Calculated properties

carbon (C) (Fd3̄m), Be–vacancy complex (Be_C–v_C), charge +1, spin 1/2, about Cs symmetry, nucleus: C with 4 C at 1.54 to 1.57 Å, 2.44 Å from the atom with the most spin; PBEsol on HSE06 geometries (remark: may not be the lowest state of this charge); A_iso(¹³C): 8.27 MHz; dipolar ¹³C hyperfine coupling constant T (A∥ = a_iso + 2T): 2.41 MHz; Voronoi spin population of the atom: 0.018 electrons
3C-carborundum (F4̄3m), Mg-for-Si substitution (Mg_Si), 3C polytype, charge 0, spin 1, about C3v symmetry, nucleus: C with 3 Si at 1.84 to 1.86 Å and 1 Mg at 2.14 Å, with the most spin, mean of 3 alike; DD-PBE0 on HSE06 geometries; A_iso(¹³C): 16.4 MHz; dipolar ¹³C hyperfine coupling constant T (A∥ = a_iso + 2T): 19.3 MHz; Voronoi spin population of the atom: 0.406 electrons